At the DFT-r2SCAN level, In₃Sn₂Bi (P2₁/m) shows a spectral position of the reflectivity minimum of 690 nm and a reflectivity at the dip wavelength of 79 %.
At the DFT-r2SCAN level, DyZnGa (P6₃/mmc) shows a spectral position of the reflectivity minimum of 440 nm and a reflectivity at the dip wavelength of 37 %.